DFT results

a Si vacancy with added 3 H near the interface of amorphous SiO2 on amorphous InGaZnO4, 1.8 Å into the amorphous SiO2 from interface 1 / TASK (remark: one site in one model; a metastable level in HSE06; includes a wider rearrangement of the stack; an unsure charge correction; the same calculation in HSE06 missed its lab check) / Et − Ev (0/-1), a-InGaZnO₄: 0.36 eV
nitrogen interstitial close to the amorphous Al₂O₃/amorphous InGaZnO₄ interface, 1.1 Å into the amorphous InGaZnO4 from interface 1, bonded to 1 Ga + 2 O at charge +3, bonded to 1 Al + 1 Ga + 1 O + 1 Zn at charge -1 / HISS (remark: one site in one model; a metastable level in HSE06; the same calculation in HSE06 missed its lab check) / Et − Ev (+2/+1), a-InGaZnO₄: 2.30 eV